Computed values

Within G₀W₀@r2SCAN + r2SCAN relaxation energies, interstitial Pt in BN (F-43m) (remark: a lower state may be missing; the guest may have taken a host atom's site; not converged with the cell's size; spin-orbit coupling matters here, and is left out; less sure for a partly filled d or f shell; an unsure finite-size correction; the host's gap may be too narrow; not checked against measurements) is found to have a transition level ε(+/2+) measured from the VBM of 2.00 eV.
B on Si's site next to a vacancy of O in HfSiO4 (I41/amd) (charge +2, spin 1/2, about Cs symmetry, nucleus: Hf with 7 O at 2.08 to 2.25 Å, 2.25 Å from the atom with the most spin) was studied in r2SCAN on HSE06 geometries, where its net spin within the atom's Voronoi cell equals -0.010 electrons.